First-principles data

## Sc3Zr5Si3P5S32Cl2 (space group P1)
r2SCAN+rVV10 results
shear elastic modulus: 11 GPa
elastic modulus: 27 GPa